1. α-quartz GeO$_2$ in P3$_1$21, H at an interstitial site adjacent to Hf substituting for Ge, charge +1, atom: Ge with 4 O at 1.72 to 1.83 Å, 2.3 Å from the defect: HSE06 ΔSCF on r2SCAN geometries (remark: such values missed their lab check) Ge 2p core-level shift relative to the perfect crystal 1.17 eV
2. pseudomorphic Si0.5Ge0.5 on Si(001), Ge atom (bonded to 3 Si at 2.41 to 2.46 Å; 3.5 Å from the defect's centre; 0.5 Å into the Si0.5Ge0.5 from the interface) at a Si vacancy (charge -2; 2.0 Å into the Si from the interface) in a stack: PBEsol ΔSCF on HSE06 geometries (remark: atoms' shifts narrowly missed their lab check; one small model of the interface) E$_B$(Ge 2p) − ⟨E$_B$⟩(Ge 2p inside defect-free Si$_{0.5}$Ge$_{0.5}$) -0.92 eV, initial-state contribution to the Ge 2p core-level shift relative to the mean line position inside defect-free Si$_{0.5}$Ge$_{0.5}$ -0.85 eV, Ge 2p core-level shift due to final-state screening, measured from the interior average of the Si$_{0.5}$Ge$_{0.5}$ with the defect absent -0.07 eV
3. α-Ge, substitutional Sn adjacent to substitutional P, at the measured lattice, charge +1, atom: Ge with 1 P at 2.41 Å and 3 Ge at 2.45 to 2.47 Å, 2.4 Å from the defect: r2SCAN ΔSCF (remark: such values missed their lab check; one k-point can split like atoms by about 0.3 eV) Ge 2p core-level shift relative to the perfect crystal 0.60 eV, initial-state Ge 2p binding-energy shift with respect to the pristine crystal 0.56 eV, screening contribution to the Ge 2p binding-energy shift with respect to the pristine crystal 0.04 eV
4. A-type La$_2$O$_3$, Ge substituting for La adjacent to Al substituting for La, charge -1, atom: Ge with 3 O at 1.94 to 1.98 Å, part of the defect: r2SCAN ΔSCF (remark: such values missed their lab check) Ge 2p XPS chemical shift vs. Ge on the La site (q = +1) -1.47 eV, Ge 2p initial-state CLS vs. Ge_La (q = +1) -1.22 eV, final-state component of the Ge 2p CLS (vs. Ge_La with q = +1) -0.25 eV
5. GeO$_2$/Ge(001) interface, Ge atom (bonded to 3 O at 1.75 to 1.77 Å and 1 Ge at 2.51 Å; 1.4 Å from the defect's centre; 2.9 Å into the amorphous GeO2 from the interface) at an O vacancy (charge 0; 1.5 Å into the amorphous GeO2 from the interface) in a stack: r2SCAN ΔSCF on HSE06 geometries (remark: atoms' shifts narrowly missed their lab check; one small model of the interface) ΔBE (Ge 2p, same atom, with defect minus without) -0.67 eV
6. SiO$_2$/Ge(001) interface, Ge atom (bonded to 1 P at 2.40 Å and 3 Ge at 2.45 to 2.48 Å; bonded to the added P; 2.0 Å into the Ge from the interface) at a Ge dangling bond (backed by two Ge and one O) with P in place of the Ge (charge 0; 0.6 Å into the Ge from the interface) in a stack: PBEsol ΔSCF on HSE06 geometries (remark: atoms' shifts narrowly missed their lab check; one small model of the interface) ΔBE(Ge 2p) vs. the interior mean of defect-free Ge -0.03 eV, Ge 2p binding energy shift due to initial-state effects, relative to the line averaged over the germanium interior before the defect is introduced -0.06 eV, total minus initial-state Ge 2p binding energy shift, both relative to the interior average of the defect-free Ge 0.03 eV
7. β-Si$_3$N$_4$, Ge substituting for Si adjacent to Ge substituting for Si, charge -2, atom: Ge with 4 N at 1.78 to 1.88 Å, part of the defect: PBEsol ΔSCF on r2SCAN geometries (remark: such values missed their lab check) Ge 2p XPS chemical shift vs. Ge on the Si site (q = 0) -1.17 eV
8. corundum (Al$_2$O$_3$), Y substituting for Al adjacent to Ge substituting for Al, charge +1, atom: Ge with 6 O at 1.87 to 1.94 Å, part of the defect: PBEsol ΔSCF on r2SCAN geometries (remark: such values missed their lab check) Ge 2p XPS chemical shift vs. Ge on the Al site (q = +1) -0.18 eV
9. cubic Y$_2$O$_3$ in Ia$\bar{3}$, Ge substituting for Y adjacent to F substituting for O, charge -2, on the Y site with 6 O at 2.25 to 2.33 Å, atom: Ge with 2 O at 1.96 to 1.99 Å, part of the defect: HSE06 ΔSCF on r2SCAN geometries (remark: such values missed their lab check) Ge 2p XPS chemical shift vs. Ge on the Y site (q = +1) -3.83 eV
10. SiO2 on Si0.5Ge0.5(001) strained to Si, Ge atom (bonded to 2 Si at 2.36 to 2.37 Å and 2 Ge at 2.39 to 2.42 Å; 2.7 Å from the defect's centre; 7.8 Å into the Si0.5Ge0.5 from the interface) at interstitial H (charge -1; 7.9 Å into the Si0.5Ge0.5 from the interface) in a stack: PBEsol ΔSCF on HSE06 geometries (remark: atoms' shifts narrowly missed their lab check; one small model of the interface; the alloy is an ordered stand-in) E$_B$(Ge 2p) − ⟨E$_B$⟩(Ge 2p inside defect-free Si$_{0.5}$Ge$_{0.5}$) -0.43 eV, initial-state contribution to the Ge 2p core-level shift relative to the mean line position inside defect-free Si$_{0.5}$Ge$_{0.5}$ -0.39 eV, Ge 2p core-level shift due to final-state screening, measured from the interior average of the Si$_{0.5}$Ge$_{0.5}$ with the defect absent -0.04 eV
11. monoclinic ZrO2 in P21/c, Ge on Zr's site next to N on O's site, charge +1, on the O site with 3 Zr at 2.05 to 2.16 Å, atom: Ge with 4 O at 1.79 to 1.98 Å and 1 N at 1.88 Å, part of the defect: PBEsol ΔSCF on r2SCAN geometries (remark: such values missed their lab check) Ge 2p XPS chemical shift vs. Ge on the Zr site (q = 0) -0.02 eV
12. SiO$_2$/Si$_{0.75}$Ge$_{0.25}$(001) strained to Si, Ge atom (bonded to 3 Si at 2.39 to 2.47 Å; 2.1 Å from the defect's centre; 7.4 Å into the Si0.75Ge0.25 from the interface) at a Ge vacancy (charge -1; spin moment 1 μB; 6.3 Å into the Si0.75Ge0.25 from the interface) in a stack: HSE06 ΔSCF (remark: atoms' shifts narrowly missed their lab check; one small model of the interface; the alloy is an ordered stand-in; the mean of any spin-split line) E$_B$(Ge 2p) − ⟨E$_B$⟩(Ge 2p inside defect-free Si$_{0.75}$Ge$_{0.25}$) -0.84 eV
13. wurtzite AlN, S substituting for N adjacent to Ge substituting for Al, charge -2, atom: Ge with 2 N at 2.01 to 2.46 Å, 1 S at 2.32 Å and 3 Al at 2.44 to 2.62 Å, part of the defect: HSE06 ΔSCF on r2SCAN geometries (remark: such values missed their lab check) Ge 2p XPS chemical shift vs. Ge on the Al site (q = +1) -4.43 eV
14. HfO$_2$/SiO$_2$/Si$_{0.75}$Ge$_{0.25}$(001) (channel strained to Si), Ge atom (bonded to 3 Si at 2.38 to 2.48 Å; 2.2 Å from the defect's centre; 3.2 Å into the Si0.75Ge0.25 from the Si0.75Ge0.25/SiO2 interface at the channel's upper face) at a Si vacancy (charge -1; spin moment 1 μB; 1.7 Å into the Si0.75Ge0.25 from the Si0.75Ge0.25/SiO2 interface at the channel's upper face) in a stack: r2SCAN ΔSCF on HSE06 geometries (remark: atoms' shifts narrowly missed their lab check; one small model of the interface; the alloy is an ordered stand-in; the mean of any spin-split line; atoms move off their sites) ΔBE (Ge 2p, same atom, with defect minus without) -1.01 eV